Simulation summary

- free pair of neutral rubidium and molybdenum atoms, lowest-lying state found, measured from the free-atom dissociation limit: scalar-relativistic ωB97M-V (remark: not checked against measurements) V(r = 1.4 Å) 38.78 eV, V(r = 1.5 Å) 26.16 eV, V(r = 1.6 Å) 17.61 eV, V(r = 1.8 Å) 8.093 eV, V(r = 2 Å) 4.017 eV, V(r = 2.2 Å) 1.895 eV
- free pair of neutral cesium and lanthanum atoms, lowest-lying state found, measured from the free-atom dissociation limit: scalar-relativistic PBE0 (remark: not checked against measurements) V(r = 1.4 Å) 90.51 eV, V(r = 1.5 Å) 65.28 eV, V(r = 1.6 Å) 46.49 eV, V(r = 1.8 Å) 23.73 eV, V(r = 2 Å) 11.91 eV, V(r = 2.2 Å) 5.645 eV